Calculated properties

When VNb2(103) (I4/mmm, no. 139) is calculated with r2SCAN meta-GGA, the work function is 4.45 eV.
When the (113) surface of YCu6Ge2 (P4/mmm) is calculated with r2SCAN meta-GGA, the work function is 4.23 eV.
When Al2Au2Sr(116) (I4/mmm, no. 139) is calculated with r2SCAN meta-GGA, the work function is 3.55 eV.
When ThYN2(110) (P4/mmm, no. 123) is calculated with r2SCAN meta-GGA, the work function is 1.83 eV.
When the (130) surface of Hf3NiC (Cmcm) (no spin) is calculated with r2SCAN meta-GGA, the work function is 3.93 eV.
When FeSbTe(11-1) (P21/c, no. 14) is calculated with r2SCAN meta-GGA, the work function is 4.75 eV.
When AlCo6Si(112) (P4/mmm, no. 123) is calculated with r2SCAN meta-GGA, the work function is 4.93 eV.
We ran DFT (PBEsol) on Nb2CP MAX phase(10-10) and found that its work function is 4.37 eV.
We ran r2SCAN meta-GGA on Ga6Fe6Zr(011) (Immm, no. 71) and found that its work function is 4.22 eV.
When Ti3Hf2BN4(301) (C2/m, no. 12) is calculated with r2SCAN meta-GGA, the work function is 2.97 eV.
When PdBaO3(110) (Pm-3m, no. 221) is calculated with r2SCAN meta-GGA, the work function is 5.65 eV.
When RuSi2(110) (Cmce, no. 64) is calculated with r2SCAN meta-GGA, the work function is 4.96 eV.
We ran r2SCAN meta-GGA on Mo5Ti(40-1) (C2/m, no. 12) and found that its work function is 3.79 eV.
When the (10-10) surface of Hf2ZnN (P63/mmc) is calculated with DFT (PBEsol), the work function is 3.56 eV.
When the (100) surface of MnNi3Ge2 (P21/m) is calculated with r2SCAN meta-GGA, the work function is 4.77 eV.
When the (011) surface of Hf2TiN2 (Immm) is calculated with r2SCAN meta-GGA, the work function is 3.41 eV.
We ran r2SCAN meta-GGA on vanadium diarsenide(10-1) (C2/m, no. 12) and found that its work function is 5.09 eV.
We ran r2SCAN meta-GGA on GaCo2Fe8(201) (C2/m, no. 12) and found that its work function is 4.11 eV.
We ran r2SCAN meta-GGA on Ga7Y2(10-1) (C2/m, no. 12) and found that its work function is 4.44 eV.
When the (010) surface of SrMg5Si2 (Immm) is calculated with r2SCAN meta-GGA, the work function is 2.96 eV.
When Fe2HfSi2(001) (Pbcm, no. 57) is calculated with r2SCAN meta-GGA, the work function is 4.35 eV.
We ran r2SCAN meta-GGA on Al5Ni2Zr(101) (I4/mmm, no. 139) (no spin) and found that its work function is 4.51 eV.
We ran r2SCAN meta-GGA on Cu4Li(121) (I4/m, no. 87) and found that its work function is 4.23 eV.
We ran r2SCAN+rVV10 on Bi4ZnLa2(112) (P-4m2, no. 115) and found that its work function is 4.08 eV.
We ran DFT (PBEsol) on the (201) surface of BiCuOTe (P4/nmm) and found that its work function is 3.69 eV.
We ran r2SCAN meta-GGA on vanadium(110) (Im-3m, no. 229) and found that its work function is 4.87 eV. In experiments on V (bcc, Im-3m), the work function is 4.11 eV (photoelectric).
When ScNd2Si2(110) (P4/mbm, no. 127) is calculated with r2SCAN meta-GGA, the work function is 2.89 eV.
We ran r2SCAN meta-GGA on Fe3Sc2Si(11-20) (P63/mmc, no. 194) and found that its work function is 3.81 eV.
We ran r2SCAN meta-GGA on the (10-11) surface of Hf4GaC2 (P63/mmc) and found that its work function is 3.67 eV.
We ran r2SCAN meta-GGA on Hg6BaK(010) (Amm2, no. 38) and found that its work function is 2.99 eV.
When W4Ti(100) (C2/m, no. 12) is calculated with r2SCAN meta-GGA, the work function is 3.87 eV.
When the (310) surface of Er2MgGa2 (P4/mbm) is calculated with r2SCAN meta-GGA, the work function is 3.75 eV.